Calculated properties

Task: estimate the MS-PBEl result for the (100) surface of BaIr2As2 (I4/mmm) (8.1 Å film).
Answer: E_vac − EF 3.4 eV